Calculated properties

Formula	Symmetry	Theory	Result
Cs2MgSnTe4	I-42m	PET-MAD-S 1.6 (machine-learned potential)	Hill-averaged shear modulus GH 9.81 GPa; E_Hill 24.72 GPa; single-crystal elastic constant C11 28.88 GPa; single-crystal elastic constant C12 10.45 GPa; single-crystal elastic constant C13 7.66 GPa; single-crystal elastic constant C33 47.69 GPa
Ga₃AlP₃As	#25	r²SCAN	Hill-averaged shear modulus GH 54.20 GPa; E_Hill 134.2 GPa; Hill-averaged Poisson ratio 0.238; estimated Vickers hardness (empirical correlation) 8.184 GPa; polycrystalline longitudinal sound velocity 6.267 km/s
ordered Cd₀.₈Hg₀.₂Se	#82	MACE-MPA-0 (machine-learned potential)	Hill-averaged shear modulus GH 12.71 GPa; E_Hill 34.35 GPa; single-crystal elastic constant C11 52.11 GPa; single-crystal elastic constant C12 29.52 GPa; single-crystal elastic constant C13 33.97 GPa; single-crystal elastic constant C33 47.79 GPa
MgZrBi	#129	PET-OMat-S (machine-learned potential)	Hill-averaged shear modulus GH 19.35 GPa; E_Hill 52.89 GPa; single-crystal elastic constant C11 88.41 GPa; single-crystal elastic constant C12 67.60 GPa; single-crystal elastic constant C13 41.06 GPa; single-crystal elastic constant C33 118.8 GPa